When the band of the antisymmetric C-H stretch of CH3 bonded to N (the higher in wavenumber of 2 such; 2 modes per cell) at the reacting site after the step O-Mo(NMe2)3* → O-MoH(NMe2)2* + MeN=CH2 (earlier: Mo(NMe2)4 binds at O-H and loses NMe2 as HNMe2) on Q³ α-cristobalite SiO2(101) surface (4.9 SiOH nm⁻²) (cell covering 1.6 square nanometres) is calculated with DFT-PBEsol (remark: not checked against measurements; the product may have lower forms), the IIR per cell (E ⊥ surface) is 1.3 km/mol.